Calculated properties

[r2SCAN, quasi-harmonic to first order] PrCa2Si4 (Immm): mean linear thermal expansion coefficient at 300 K from r2SCAN = 13.4 ppm/°C, average linear thermal expansion coefficient from 300 to 1000 K calculated with r2SCAN = 14.37 ppm/°C, Grüneisen γ (300 K, r²SCAN) = 1.59, thermal pressure coefficient αK_T at 300 K calculated with r²SCAN = 2.70 MPa/K
[PBEsol] zinc-blende GeSi (F-43m): refractive index n from the PBEsol ion-clamped permittivity = 4.16, energy of the lowest phonon connecting the band edges = 12.2 meV
[r2SCAN+rVV10] Zn12Cu6Ni (R-3): total magnetic moment per atom = 0.00 μB per atom
[r2SCAN] Heusler GaMnCo2: B_0 = 194 GPa
[r2SCAN+rVV10] Er3Ca2Te6 (C2/m) (remark: 4f moments left out): total magnetic moment per atom = 0.00 μB per atom
[r2SCAN] Au2Mg3Tm(010) slab (Pmc21): surface energy γ = 0.94 J/m²
[HSE06] Zn2SnSiN4 (Pmn21): calculated smallest valence-to-conduction band separation at the same k-point = 2.56 eV, calculated SOC-corrected band gap = 2.56 eV
[r2SCAN] CdNa2SiO4 (I-42m): clamped-ion dielectric permittivity ε(∞) = 2.85, wavenumber of the lowest optical phonon at the Γ point = 114 cm⁻¹, highest zone-centre phonon wavenumber with the longitudinal-optical (LO) correction = 943 cm⁻¹, average polar-mode frequency ⟨ω⟩ = 259 cm⁻¹
[vdW-DF3-opt2] Nd3N2Cl (P63/mmc) (remark: 4f levels left out): calculated bandgap energy = 0.00 eV
[r2SCAN] InIrSc2 (P4/mmm): mass per unit volume = 8.42 g/cc, formation energy with respect to competing phases = 9 meV/atom, cohesive energy = 5.23 eV atom⁻¹, density of states at the Fermi level = 0.51 per eV per atom
[r2SCAN+rVV10] AlGa2Sb3 (I-4m2): average volume per atom = 28.7 Å³/atom
[r2SCAN's bands fitted to HSE06's (with spin-orbit coupling)] BeHgTe2 (I-42d): electronic band gap used (HSE06 hybrid functional, spin-orbit effects included) = 1.59 eV